Within B2GP-PLYP-D3(BJ)//ωB97X-D3(BJ), the gas-phase dissociative ionization e⁻ + GeOF → GeO + F⁺ + 2 e⁻ (remark: not checked against measurements) is found to have a reaction threshold energy from thermochemistry at 0 K of 19.66 eV.

Within PBE0-D3(BJ)//ωB97X-D3(BJ), the gas-phase dissociative electron attachment e⁻ + Mo(OMe) → Mo⁻ + OCH3 (remark: not checked against measurements) is found to have a reaction threshold energy from thermochemistry at 0 K of 2.53 eV.

Within r2SCAN-D4//ωB97X-D3(BJ), the gas-phase dissociative electron attachment e⁻ + MoMe(CO) → Mo(CO) + CH3⁻ (remark: not checked against measurements) is found to have a reaction threshold energy from thermochemistry at 0 K of 2.54 eV.

Within B2GP-PLYP-D3(BJ)//ωB97X-D3(BJ), the gas-phase reaction e + InHI → InI + H⁺ + 2e (remark: not checked against measurements) is found to have a reaction threshold energy from thermochemistry at 0 K of 14.28 eV.